DFT results

one Ni adatom at the triangular-microfaceted B step of the Pt(111) surface was studied in DFT-PBEsol (remark: the same calculation in r2SCAN+rVV10 missed its lab check on metal adatoms), where its adsorption energy at the step foot, relative to the free atom (negative = bound) equals -5.020 eV. Within HSE06 on r2SCAN geometries, an O atom (of a hydroxyl; neighbours Ga at 1.87 Å (which has 4 O), Ga at 2.15 Å (5 O), In at 2.34 Å (6 O); H at 0.995 Å; 1.0 Å from the defect) at interstitial H (charge +1; as a hydroxyl; nearest metals Ga at 2.2 Å, Zn at 2.4 Å, Ga at 2.7 Å, In at 2.8 Å and In at 2.9 Å) in amorphous 1:4:1 indium-gallium-zinc oxide (remark: such values missed their lab check; a learned potential made the glass; the sign means little, as η is near 1) is found to have a ¹⁷O quadrupolar coupling constant C_Q of 4.37 MHz and an electric field gradient asymmetry parameter of 0.86. Within ωB97M-V//ωB97X-D3(BJ), the gas-phase dissociation NiH(dmamp)⁺ → NiH⁺ + dmamp (dmamp: 1-dimethylamino-2-methyl-2-propoxo) (remark: not checked against measurements) is found to have a dissociation energy (T = 0 K) of 4.26 eV. the reaction Ir(C2H4)2(Cp)* → Ir(cyclo[CCHCHCHCH])(C2H4)2* + H* on Ir(211) precovered with 1.6 (Cp) per nm² (slab area 1.82 × 10⁻¹⁴ cm² per cell) was studied in rev-vdW-DF2, where its d(C–H) at the transition state for the bond being cleaved equals 1.40 angstrom, its imaginary frequency of the transition state (magnitude, rigid slab) equals 726 cm^-1, its net QTAIM charge on the adsorbate in the transition state equals -0.50 e and its E_ZPE(TS) − E_ZPE(IS) equals -0.18 eV. Within DFT-PBEsol, a single SiSe sheet adopting the SnS crystal structure (optimized from a polar starting geometry) (remark: not checked against measurements; another form is lower than the polar one) is found to have an armchair lattice parameter aac of 3.993 angstrom, an a_zigzag of 3.815 angstrom, a thickness between the outermost atomic planes of 2.54 angstrom and an armchair-axis polar displacement δ of the metal atoms of 0.286 angstrom. F⁻-induced Si–N bond scission in Si(NH₂)₃-NH₂ (a cluster representing silicon nitride) in water (plus 6 explicit H2O, etchant conc. 1 M, proceeding associatively) was studied in PBE0-D3(BJ)/SMD//B3LYP-D4 (remark: this method missed its lab check; ωB97M-V's Si-N barriers are far below those from measured etch rates), where its effective activation Gibbs energy at 25 °C (maximum rise above the lowest preceding minimum, reactants included) equals 42.1 kJ mol⁻¹ and its log10(k_Eyring/s⁻¹) per bond at 25 °C with 1 mol/L etchant equals 5.4. Within optB88-vdW//rev-vdW-DF2, cyclo[C(CH₂)CHCHCHCH]* on ZrSi₂(021), Si termination, indexed with c < a < b (remark: the same calculation in rev-vdW-DF2 missed its lab check) is found to have a surface binding energy of the adsorbate, Eb (negative if bound) of -2.25 eV and a formation energy w.r.t. CH₄(g) + H₂(g) of 5.52 eV. initially clean NiSi(010) (Pnma setting, b the shortest axis) after adsorption of 3.5 O/nm² (periodic surface cell, 1.13 nm² in area) was studied in RPBE//r2SCAN+rVV10 (remark: a rebuilt layer, which a real surface needn't reach; the starting surface has a lower form), where its electronic work function equals 4.92 eV and its work-function difference, modified minus unmodified surface equals 0.38 eV. The etch step F(g) → F (on the site's own Si), with the surface's Si-Si (the named bond) parted (the first reaction of F• near the Si-Si back bond of (*Si)2SiCl2; once the site has reacted with 1 Cl2) on silicon (100)-(2×1) with a single chlorine on each dimer atom (periodic surface cell, 1.18 nm² in area) was studied in r2SCAN+rVV10 (remark: not checked against measurements; includes the strain of a crowded layer), where its E_ads before reaction (negative = bound) equals -0.56 eV. the addition reaction MoO₂Br₂ + H₂S → MoO(OH)(SH)Br₂ in the gas phase was studied in ωB97X-D3(BJ), where its entropy change from separated reactants to the transition state on the singlet potential energy surface at 298 K and 1 bar equals -151.7 J/(mol K) and its zero-point energy of the singlet transition state relative to the separated reactants equals -0.4 kJ mol⁻¹. Within HSE06 on r2SCAN geometries, an O atom (bonded to 3 Zn; 3.00 Å from the defect) at an O vacancy with one H 3.7 Å away (charge -1; as H on metal; the missing O was bonded to 1 In and 2 Zn; the metals nearest to the vacant site are In at 1.7 Å, Zn at 1.8 Å, Zn at 1.9 Å, Zn at 2.5 Å and Zn at 3.2 Å) in amorphous InGaZnO₄ with a low mass density of 5.24 g cm⁻³ (remark: such values missed their lab check; a learned potential made the glass; metals trap two of the electrons, and in HSE06 such forms are almost never as stable as charge +1) is found to have a ¹⁷O quadrupolar coupling constant C_Q of 4.04 MHz. gaseous Cr(C2H4)(CO)4 (name: tetracarbonyl(ethylene)chromium) was studied in B2GP-PLYP-D3(BJ)//ωB97X-D3(BJ) (remark: not checked against measurements; the double hybrid and the other functionals disagree; a ground state's spin is unsure; spin-contaminated; this method's vertical and adiabatic electronic energies are in an impossible order, so at least one is poor), where its first adiabatic ionization energy equals 8.85 eV. An O atom (bonded to 3 Ga; 2.67 Å from the defect) at interstitial H (charge -1; as H on metal; nearest metals Ga at 1.5 Å, Ga at 2.5 Å, Ga at 3.0 Å, Ga at 3.1 Å and Ga at 3.3 Å) in a-In-Ga-O (cation ratio In:Ga = 1:2) was studied in DFT-r2SCAN (remark: such values missed their lab check; a learned potential made the glass; usually not the lowest form at this charge), where its ¹⁷O quadrupolar coupling constant C_Q equals 5.45 MHz and its electric field gradient asymmetry parameter equals 0.66. An N vacancy (charge +3; 0.9 Å into the GaN from the interface at the N face (000-1) of GaN; nearest its centre are Ga at 2.4 Å, Ga at 2.4 Å and Ga at 2.5 Å) in a stack of (0001) GaN capped with Al₂O₃ was studied in PBEsol on HSE06 geometries (remark: atoms' shifts narrowly missed their lab check; one small model of the interface; the glass has partly ordered), where its change in N 1s binding energy on introducing the defect (initial-state model, 3-atom average for the lower-valued of 2 kinds of site 3.2 Å from the defect centre) equals 1.29 eV, its defect-induced ΔEB(N 1s) (initial state, averaged over 4 atoms 3.2 Å from the defect center, higher of 2 distinct values there) equals 1.38 eV, its defect-induced N 1s core-level binding energy shift (initial-state approximation, mean of 2 atoms at 3.3 Å from the defect centre) equals 1.35 eV and its Ga 2p ΔBE due to the defect (initial state, single atom, r = 3.3 Å from the defect centre) equals 1.21 eV. Within DD-r2SCAN, N on O's site next to a vacancy of Ga in β-Ga2O3 (space group C2/m) (on the Ga site with 4 O neighbours at a mean 1.84 Å and the O site with 3 Ga neighbours at a mean 1.87 Å, net spin 2 μB at charge 0 and 1 μB at charge -1) (remark: one charge is never the lowest (negative U)) is found to have a (0/1-) level relative to the valence band maximum of 3.73 eV and a (0/1-) level's depth below the conduction band minimum of 1.81 eV. Within ωB97M-V//r2SCAN+rVV10, the reaction Zr(CH3COO)3* + F* + CH3COOH(g) → Zr(CH3COO)4* + HF(g) at a top Zr atom (originally bonded to 6 F; already out on the surface, 6.4 Å from its lattice site) on fluorinated m-ZrO₂(1̄11), F areal density 18.0 × 10¹⁴ cm⁻² (restructured surface, 1.33 nm² supercell) (remark: not checked against measurements; includes a rearrangement of the surface; the surface has many rebuilt forms, and lower ones may exist; the surface is metastable, as it has a lower form) is found to have a reaction energy ΔE for taking up the ligand of 0.07 eV. Within PBEsol on rescaled r2SCAN geometries, an unsupported (0001) film with a thickness of 2.23 nm, made of hexagonal rhenium (space group P6₃/mmc) (10-layer slab at 300 K, current in the [11̄00] direction) (remark: not checked against measurements) is found to have a G_ball/W of 31.5 G₀/nm, a Sharvin conductance per unit cross section GSh/A of 1.10 ×10¹⁵ S/m², a ballistic conductance per unit area normalised by its bulk value of 0.949 and a fraction of bulk conductivity at the same constant scattering time of 0.942. Within r2SCAN ΔSCF, an In atom (neighbours O at 2.07, 2.10, 2.11, 2.22, 2.25 and 2.57 Å; nearest metal In at 3.05 Å) in amorphous-phase In₂O₃ (sample 6, generated by quenching, no defect introduced) (remark: not checked against measurements; a learned potential made the glass) is found to have a XPS chemical shift ΔEb of the In 3d level relative to its mean in the defect-free film of -0.04 eV. An O atom (neighbours Zn at 1.91 Å (which has 4 O), In at 2.09 Å (6 O), In at 2.10 Å (6 O)) in a-In-Zn-O (cation ratio In:Zn = 1:2) (pristine structure from quench run 5, 1 eV line broadening, absolute energy scale set by the measured peak of ZnO) was studied in r2SCAN with half a core hole (remark: not checked against measurements; a learned potential made the glass), where its cross section at the 1st of 2 maxima in the O K-edge NEXAFS spectrum equals 0.96 Mb and its σ_peak (O K-edge, 2nd of 2 peaks) equals 0.99 Mb. Within LAK on r2SCAN geometries, Lu-doped InGaZnO₄ (R3m, 11.1% of Zn sites substituted, 1.4×10²¹ cm⁻³) (crystal with separate Ga and Zn layers, neutral dopants in a periodic supercell, undoped r2SCAN lattice parameters, without SOC) (remark: the same calculation in HSE06 missed its lab check) is found to have a computed ΔEg (undoped host, same electron density, jellium background) of 0.017 eV, an optical bandgap increase of the undoped host with as many excess electrons in a homogeneous neutralizing background of 1.343 eV, a m*e,opt of the undoped host at matched carrier density with jellium compensation of 0.465 m0 and an unscreened plasma frequency of the undoped host with the same number of electrons in a jellium background of 2.01 eV. Within DFT-r2SCAN, cubic cadmium sulphide (space group F4̄3m) (tensile loading in the [100] direction, uniaxial stress state) (remark: past the first instability in r2SCAN) is found to have a volumetric strain at a tensile strain of 55% of 13.8 % and a volumetric strain at a tensile strain of 57.5% of 9.5 %. Within ωB97M-V/SMD//B3LYP-D4, HF₂⁻ attack on a Si(OH)₂F-OSi(OH)₃ cluster representing SiO₂ with Si–O bond rupture in aqueous medium (without additional explicit water molecules, etchant 1 mol L⁻¹, associative route) (remark: this method missed its lab check; with so few waters the separated reactants lie too high, so the etchant seems too reactive) is found to have a G_rel of the reactant complex (RC) at 25 °C, with the infinitely separated reactants set to zero of -16.2 kJ mol⁻¹, a ΔG of TS1 for Si-F bond formation at 25 °C with respect to the separate reactants of 1.9 kJ mol⁻¹, a ΔG(separated reactants → intermediate adduct) at 25 °C of -16.8 kJ mol⁻¹, a G(TS2) − G(separated reactants) for Si–O bond breaking with H transfer at 25 °C of 20.9 kJ mol⁻¹ and a Gibbs free energy of the product complex relative to the separated reactants at 25 °C of -37.6 kJ mol⁻¹. The ligand transfer F* + TiCl4 → Cl* + TiFCl3, which hands Cl to a top Sc atom (originally bonded to 5 F; already with 2 Cl in place of as many F) on ScF3(100) at its fivefold site (1.62 nm² cell) was studied in HSE06-D3(BJ)//r2SCAN+rVV10 (remark: not checked against measurements), where its E_ads before reaction (negative = bound) equals -1.25 eV. The etch step (*O)2SiF2 + Cl(g) → (*O)SiClF2 + *O• (Cl• breaking the Si-O back bond, from the Si side; once the site has reacted with 1 HF) on α-cristobalite SiO₂(101), θ(F) = 4.9 nm⁻² (periodic surface cell, 1.63 nm² in area) was studied in HSE06-D3(BJ)//r2SCAN+rVV10 (remark: not checked against measurements; without the halogen atom's spin-orbit coupling), where its E_ads before reaction (negative = bound) equals -0.17 eV and its product energy with respect to the separated reactants equals 0.94 eV.